DFT results

We ran one-shot HSE06 on r²SCAN+rVV10 orbitals and geometries on a free-standing (101) slab of polar orthorhombic (Pca21) ZrO₂ with 8 cation layers (P ∥ c, Cl⁻(ads) on the P+ face and H⁺(ads) on the P− face, 1 of each per 37 Å² cell) (remark: not checked against measurements; the bare film is only metastable) and found that its ΔE per surface charge pair added by HCl uptake, vs. the bare slab (negative if favorable) is -3.394 eV.